{"compound": "Al₃Cu₈Ru", "space_group": "P3m1, No. 156", "system": "neutral antisite Ru on the Cu sublattice (site 1 of 8), 36-atom cell", "method": "BEEF-vdW", "density of states within about 0.4 eV of the Fermi level [states/eV per atom]": 0.398}
{"compound": "Pd₂Pt₉Co", "space_group": "P4/mmm, No. 123", "system": "substitutional Ru impurity at the Co site, 1 in 4", "method": "r2SCAN meta-GGA", "remark": "not the ground state", "density of states within about 0.4 eV of the Fermi level [states/eV per atom]": 1.229, "spin polarisation near the Fermi level [%]": -5.40, "largest spin moment on one atom [μB]": 2.335}
{"compound": "ordered Hf₀.₅Zr₀.₅V₂", "space_group": "F-43m, No. 216", "method": "r2SCAN meta-GGA", "density of states within about 0.4 eV of the Fermi level [states/eV per atom]": 2.015}
{"compound": "MoTa2AlC3", "space_group": "Cm", "method": "GGA-PBEsol", "density of states within about 0.4 eV of the Fermi level [states/eV per atom]": 0.370}
{"compound": "CuAu₂Pd₂", "space_group": "C2/m, No. 12", "system": "substitutional Cd impurity at the Pd site (next to 7 Au, 3 Cu and 2 Pd), 8.33% Cd", "method": "HSE03", "density of states within about 0.4 eV of the Fermi level [states/eV per atom]": 0.286}
{"compound": "Al₂ZnCuY", "space_group": "I4mm, No. 107", "system": "neutral antisite Al on the Y sublattice, 25-atom cell", "method": "GGA-PBEsol", "remark": "doubtful: the average over energy may be far from the value at the Fermi level itself, and can even change the other way", "density of states within about 0.4 eV of the Fermi level [states/eV per atom]": 0.373}
{"compound": "CrMo₂W", "space_group": "P4/mmm, No. 123", "method": "rev-vdW-DF2", "density of states within about 0.4 eV of the Fermi level [states/eV per atom]": 0.750}
{"compound": "AgSbSe₃", "space_group": "C2/m, No. 12", "method": "GGA-PBEsol", "density of states within about 0.4 eV of the Fermi level [states/eV per atom]": 0.425}
{"compound": "InPd₂RhSc₄", "space_group": "R-3m, No. 166", "system": "neutral antisite Pd on the In sublattice, 32-atom cell", "method": "r2SCAN meta-GGA", "density of states within about 0.4 eV of the Fermi level [states/eV per atom]": 0.592}
{"compound": "HfWSi", "space_group": "Pnma", "system": "In substituting for Si, 1 in 8", "method": "SOGGA", "density of states within about 0.4 eV of the Fermi level [states/eV per atom]": 0.370}
{"compound": "W₅Nb₂C₂N₅", "space_group": "P-6m2, No. 187", "system": "substitutional Zr impurity at the W site (site 1 of 3), 20% Zr", "method": "GGA-PBEsol", "density of states within about 0.4 eV of the Fermi level [states/eV per atom]": 0.292}
{"compound": "Sn₃Ge₂S₂Se₈", "space_group": "P-3m1, No. 164", "system": "substitutional Cl impurity at the S site, 1 in 6", "method": "vdW-DF-cx", "density of states within about 0.4 eV of the Fermi level [states/eV per atom]": 0.356}